Compound & Case & Theory & Remark & Result \\
\hline
Ni-doped Σ7 (321)[$\bar{1}$11] symmetric tilt grain boundary in bcc Mo & 1 solute atom per 0.93 nm² & r²SCAN & only its sign was checked against measurements & solute-induced change in the work of separation per solute atom in the Rice-Wang model, lowest-energy site on either fracture surface (negative = embrittling) 0.09 eV; W$_{sep}$(segregated) − W$_{sep}$(clean), solute at the lowest-energy site on either fracture surface 0.02 J m-2 \\
fluorinated ($\bar{1}$11)-oriented slab of monoclinic HfO$_2$ with 18.3 × 10¹⁴ fluorine atoms per cm² & reaction Hf(hfac)2* + 2 F* → Hf vacancy + HfF2(hfac)2(g) at a top Hf atom (originally bonded to 6 F; already out on the surface, 6.3 Å from its lattice site), rebuilt surface geometry, in-plane cell area 1.31 nm² & r²SCAN+rVV10 & not checked against measurements; crowded by its periodic images; the surface has many rebuilt forms, and lower ones may exist; the surface is metastable, as it has a lower form & E$_{des}$ of the etch product 3.57 eV \\
bare Cu(111) & band of the umbrella of CH3 bonded to N (mixed with the antisymmetric deformation of CH3 bonded to Si; 2 modes per cell) at the reacting site after the step SiMe3(NMe2) → SiMe3* + NMe2*, 0.9 nm² cell & GGA-PBEsol & not checked against measurements; the product may have lower forms & integrated IR absorption intensity per cell, polarised along the surface normal 0.2 km/mol \\
amorphous In-Ga oxide (In:Ga = 2:1) & In atom (bonded to 5 O; 3.68 Å from the defect) at an O vacancy holding one H (charge +1; as H on metal; the missing O was bonded to 2 In and 1 Ga; nearest metals In at 1.9 Å, Ga at 2.0 Å, In at 2.5 Å, In at 3.4 Å and In at 3.4 Å) & LAK on r²SCAN geometries & such values missed their lab check, which had only other elements; a learned potential made the glass & ¹¹⁵In quadrupolar coupling constant C_Q -184 MHz \\